Simulation summary

r²SCAN run on digallium pentatelluride in I4/m, tetragonal finished: E_f = -0.30 eV/atom
SevenNet-0 (machine-learned potential) run on BiAl3O6 (bismuth aluminum oxide) in C2, monoclinic finished: E_f = -2.51 eV/atom
PET-OMat-S (machine-learned potential) run on AsCu2K4Sb in Amm2, orthorhombic finished: E_f = -0.34 eV/atom
SevenNet-l3i5 (machine-learned potential) run on Al2As2InSb in I-4m2, tetragonal finished: E_f = -0.29 eV/atom
MACE-MPA-0 (machine-learned potential) run on MgZr4N5 in I4/m finished: E_f = -1.62 eV/atom
r²SCAN run on MgCu2SnTe4 (magnesium copper tin telluride) in P-42m, tetragonal finished: E_f = -0.38 eV/atom
r²SCAN run on RbSbTe2 in R3m, rhombohedral (remark: doubtful: it includes the strain energy of another functional's geometry) finished: E_f = -0.60 eV/atom
MACE-MPA-0 (machine-learned potential) run on intermetallic BaCa6 in R-3, rhombohedral finished: E_f = 0.02 eV/atom
MACE-MPA-0 (machine-learned potential) run on AsCrSe in P2_13, cubic finished: E_f = -0.20 eV/atom
r²SCAN run on Mg2ZnCoF8 (magnesium zinc cobalt fluoride) in P-1, triclinic finished: E_f = -3.16 eV/atom
N12 run on PdCuSn2 in P-3m1 (remark: doubtful: it includes the strain energy of another functional's geometry) finished: E_f = -0.31 eV/atom
HSE06 run on NOV16 in Cmmm, orthorhombic finished: E_f = -0.48 eV/atom
r2SCAN+SOC run on C2GeNb4Sb in P-6m2, hexagonal (remark: doubtful: it includes the strain energy of another functional's geometry) finished: E_f = -0.56 eV/atom
PBEsol run on intermetallic MgAg2Cu in I-4m2, tetragonal finished: E_f = -0.09 eV/atom
optB88-vdW run on intermetallic Ca2AgPdZn in C2/c, monoclinic (remark: doubtful: it includes the strain energy of another functional's geometry) finished: E_f = -0.56 eV/atom
PBEsol run on YIrO4 in P21/c finished: E_f = -1.99 eV/atom
MACE-MPA-0 (machine-learned potential) run on intermetallic AgAl3 in Pmmn, orthorhombic finished: E_f = -0.02 eV/atom
optB88-vdW run on HfS2Te4Zr2 in Cm, monoclinic (remark: doubtful: it includes the strain energy of another functional's geometry) finished: E_f = -1.27 eV/atom
PBEsol run on Cd2HgSSe2 in Cmc2_1, orthorhombic finished: E_f = -0.45 eV/atom
r2SCAN+SOC run on K2AgVS4 in Fddd (remark: doubtful: it includes the strain energy of another functional's geometry) finished: E_f = -1.13 eV/atom
r2SCAN+D3(BJ) run on HfSeTe5Ti2 in Cc, monoclinic finished: E_f = -0.95 eV/atom
HSE06 run on intermetallic Pb7GaSn in P312, trigonal (remark: doubtful: it includes the strain energy of another functional's geometry) finished: E_f = 0.05 eV/atom
RPA@r2SCAN run on B3CV2W2 in Cm, monoclinic finished: E_f = -0.40 eV/atom
r²SCAN run on Br2CdFK in P2_1/m, monoclinic finished: E_f = -1.93 eV/atom